DFT results

[HSE06] L1₂-ordered Pt3Ag, +2% uniaxial strain along [110]: lowest q = 0 optical phonon frequency ν_opt (minus sign if imaginary) = 117.8 1/cm
[PET-MAD-S 1.6 (machine-learned potential)] TiAl3-type TaPd3, +1.2% uniaxial strain along [100]: lowest q = 0 optical phonon frequency ν_opt (minus sign if imaginary) = 117.3 1/cm
[r²SCAN] Pt4Au (C2/m): lowest q = 0 optical phonon frequency ν_opt (minus sign if imaginary) = 30.66 1/cm
[PET-OMAD-S (machine-learned potential)] CdZn3Si2O8 (R-3m): lowest q = 0 optical phonon frequency ν_opt (minus sign if imaginary) = 77.97 1/cm, direction-averaged lattice contribution to the thermal conductivity at 300 K = 3.653 W m-1 K-1, lattice thermal conductivity perpendicular to the c axis at 300 K = 3.554 W m-1 K-1, c-axis lattice thermal conductivity at 300 K = 3.850 W m-1 K-1, average κ_L at 300 K (isotopically pure) = 3.699 W m-1 K-1
[PET-MAD-S 1.6 (machine-learned potential)] ordered Cd0.8Hg0.2Te (Imm2): lowest q = 0 optical phonon frequency ν_opt (minus sign if imaginary) = 12.60 1/cm, direction-averaged lattice contribution to the thermal conductivity at 300 K = 1.555 W m-1 K-1, average κ_L at 300 K (isotopically pure) = 1.562 W m-1 K-1
[GGA-PBEsol] RhCu8 (I4/mmm): lowest q = 0 optical phonon frequency ν_opt (minus sign if imaginary) = 140.2 1/cm
[GGA-PBEsol] ZnSiS3 (R-3): lowest q = 0 optical phonon frequency ν_opt (minus sign if imaginary) = 56.55 1/cm, average ε_∞ = 7.939, zero-frequency electronic refractive index (directional average) = 2.818, n_e − n_o = -0.386
[LDA] CaScSe2 (P4/mmm): lowest q = 0 optical phonon frequency ν_opt (minus sign if imaginary) = 89.73 1/cm